Calculated properties

PBEsol run on Ag₂B in No. 194 finished: lowest optical phonon at the zone centre (negative if imaginary) = 58.56 cm⁻¹, resistivity from phonons at 300 K (in the basal plane) = 10.24 μΩ cm, resistivity from phonons at 300 K (along c) = 13.28 μΩ cm, electron-phonon coupling constant λ = 0.485, electrons' mean free path at 300 K = 9.028 nm